First-principles data

Task: estimate the HSE06-D3(BJ)//r2SCAN+rVV10 result for the reaction OH* + AcOH → OAc* + H2O (AcOH = acetic acid) on methylated amorphous SiO2 (a model of SiOCH), with 2.8 Si-CH3 and 1.4 OH per nm² (1.45 nm² cell) (remark: r2SCAN+rVV10 missed its lab check on barriers; one patch of a glass that a learned potential made; the slab may have a lower form).
Answer: energy of the transition state with respect to the separated reactants 0.05 eV